Computed values

Q: What does r2SCAN+rVV10 give for HfSnPtSe6 in R3 (-1.2% biaxial strain in the (0001) plane)?
A: The strain energy E_s is 2.748 meV/atom and the average in-plane normal stress (+ tensile, − compressive) is -1.490 GPa.

Task: estimate the PBEsol result for SrPtTeO6 in P312.
Answer: lowest q = 0 optical phonon frequency ν_opt (minus sign if imaginary) 123.6 cm-1, orientationally averaged electronic relative permittivity ε_r,∞ 4.476, mean long-wavelength refractive index 2.116 and double refraction (n_e − n_o) -0.443

Task: estimate the EAM (force field) result for AuAg2 in C2/m (-1.5% biaxial strain in the (001) plane).
Answer: atomic volume 17 Å3/atom

Q: What does PET-OMat-S (machine-learned potential) give for Sc3Ti3W2Zn4 in I4/mmm?
A: The atomic volume is 17 Å3/atom.

Q: What does PBEsol give for Zr2CAs in R3m (using the Ti2CAs cell parameters)?
A: The resistivity–mean free path product in the basal plane is 12.05 10⁻¹⁶ Ω m² and the ρλ along the c-axis is 7.310 10⁻¹⁶ Ω m².

Task: estimate the r2SCAN+D3(BJ) result for orthorhombic copper monotelluride.
Answer: lowest q = 0 optical phonon frequency ν_opt (minus sign if imaginary) 72.62 cm-1

Q: What does PET-MAD-S 1.6 (machine-learned potential) give for CaCN2 (calcium cyanamide) in P63/mmc?
A: The κ_l,avg (300 K) is 14.60 W/(m K), the lattice thermal conductivity κ_⊥ (normal to c) at 300 K is 15.35 W/(m K), the lattice contribution to the c-axis thermal conductivity at 300 K is 13.11 W/(m K) and the mean κ_lat of the monoisotopic crystal at T = 300 K is 14.82 W/(m K).

Task: estimate the r²SCAN result for Sr3InO in Pm-3m (-1% (001) biaxial strain).
Answer: crystallographic density D_x 4.671 g/cc, avg. NN distance r_NN 2.801 Å, shortest center-to-vertex distance in the Sr coordination polyhedron 2.575 Å, maximum first-shell bond length around strontium 2.639 Å and relative change in the (001) interplanar spacing 1.474 %

Task: estimate the PBEsol result for ZnGa2Se2Te2 in P1.
Answer: heat of formation -0.5 eV/atom

Task: estimate the PBEsol result for WFeCoSi in F-43m (remark: without LO-TO splitting).
Answer: maximum zone-center phonon frequency (no LO-TO splitting) 295 cm-1

Q: What does GAM give for Na4HgP2 in R-3m?
A: The heat of formation is -0.1 eV/atom.

Task: estimate the LDA result for W2Al2S5O3 in P1.
Answer: density of states N(E) averaged over approximately E_F ± 0.4 eV 0.325 states/eV per atom

Task: estimate the HSE06 result for BaLa2Hg3 in P4/mmm (using the CaLa2Hg3 cell parameters) (remark: without LO-TO splitting).
Answer: maximum zone-center phonon frequency (no LO-TO splitting) 104 cm-1

Task: estimate the HSE06 result for In2GaAl2P5 in I-4m2 (shear strain of +0.75% between the [110] and [001] directions).
Answer: computed lowest direct bandgap 2.221 eV

Q: What does HSE06 give for Sc3Bi2Se in Immm?
A: The lowest q = 0 optical phonon frequency ν_opt (minus sign if imaginary) is 49.89 cm-1.

Task: estimate the HSE06 result for BaSiF6 (barium hexafluorosilicate) in R-3m (ε = +3% along [0001], all other strain components zero).
Answer: lowest q = 0 optical phonon frequency ν_opt (minus sign if imaginary) 43.14 cm-1